First-principles data

Formula	System	Theory	Remark	E_des of the etch product [eV]
fluorinated monoclinic HfO2(-111), with 18.3 F per nm²	reaction HfH4* → Hf vacancy + HfH4(g) at a top Hf atom (originally bonded to 6 F; already out on the surface, 6.3 Å from its lattice site), in a rebuilt form of the surface, 1.31 nm² cell	r2SCAN+rVV10	not checked against measurements; the last uptake includes an O atom's return to its site; the surface has many rebuilt forms, and lower ones may exist; the surface is metastable, as it has a lower form	4.05